DFT results

At the r²SCAN+SOC level, VAu3 in P4/nmm, no. 129 shows an electronic density of states near the Fermi level (within about 0.2 eV) of 0.672 states/eV per atom. According to HSE06 hybrid DFT, Ti3TaW4 in Cmm2 has an electronic density of states near the Fermi level (within about 0.2 eV) of 0.891 states/eV per atom. At the DFT (PBEsol) level, a (010) film of Zr2O (about 8 Å thick, with Sn for the outermost Zr) shows an electronic density of states near the Fermi level (within about 0.2 eV) of 0.496 states/eV per atom. According to SCAN+rVV10, the HfTi2O (100) surface in Cmmm, no. 65 (9.2 Å thick film) has an electronic density of states near the Fermi level (within about 0.2 eV) of 0.793 states/eV per atom.